Simulation summary

We ran r²SCAN+D3(BJ) on PtSn3S2Se6 (P2/m) and found that its hole eff. mass (directional harmonic avg.) is 0.495 m₀.
When LaOs4As12 (Im-3) is calculated with DFT-PBEsol, the atomic volume is 18.3 Å³/atom.
When GaIn6AsP2Sb4 (Cm) is calculated with SOGGA, the atomic volume is 29.5 Å³/atom.
We ran hybrid DFT (HSE06) on Ag2Cs4PAs (Amm2) and found that its calculated energy gap is 1.65 eV.
When InP ([001], [110] shear strain component = +4.5%) is calculated with DFT (r2SCAN), the hole eff. mass (directional harmonic avg.) is 0.173 m₀, the total energy per atom referenced to zero strain is 7.548 meV/atom and the stress in shear is 2.085 GPa. When unstrained InP (sphalerite, F-43m) is measured, the hole mass is 0.4 m_e.
We ran mBEEF on Al4InNAs4 (Imm2) (remark: doubtful: it includes the strain energy of another functional's geometry) and found that its heat of formation is -0.60 eV per atom.
We ran PET-MAD-S 1.6 (machine-learned potential) on GaPd2Pt (Fmmm) and found that its Debye temperature ΘD from the average sound velocity is 264.1 K.
When ordered Sr0.5Ca0.5Sn2 (P2/m) is calculated with WC (remark: doubtful), the DOS near EF (about ±0.2 eV) is 0.139 states/eV per atom.